Simulation summary

reduced-density amorphous InGaZnO$_{4}$ (ρ = 5.53 g cm⁻³), In atom (neighbours O at 2.10, 2.11, 2.14 and 2.15 Å; H at 1.86 Å; nearest metal Zn at 3.03 Å; 1.86 Å from the defect) at interstitial H (charge -1; as H on metal; nearest metals In at 1.9 Å, In at 2.3 Å, Ga at 3.2 Å, In at 3.2 Å and In at 3.3 Å) by LAK ΔSCF on r2SCAN geometries (remark: not checked against measurements; a learned potential made the glass; usually not the lowest form at this charge; without the cell's charged background, about 0.2 eV higher per unit of positive charge) => In 3d chemical shift in binding energy, referenced to the average of all In sites in the defect-free film -0.72 eV